Crystal; Case; Functional; Remark; Mean bond length ⟨r⟩ of the stretching bonds [Å]; Bond-parallel Cartesian force constant k_∥ between the two bonded atoms [eV/Å²]
(101)-oriented alpha-cristobalite SiO₂ with 4.9 Q3 Si-OH surface sites per nm²; "band of the Hf-O stretch of OH bonded to Hf (the 3rd highest in wavenumber of 3 such; 2 modes per cell) at the reacting site after the step O-HfCl(OH)2* + H2O → O-Hf(OH)3* + HCl (earlier: HfCl4 binds at O-H and loses Cl as HCl, then H2O replaces the grafted group's Cl with OH, releasing HCl (twice)), simulation cell of 1.6 nm²"; r2SCAN+rVV10; the product may have lower forms; 2.017; 15.1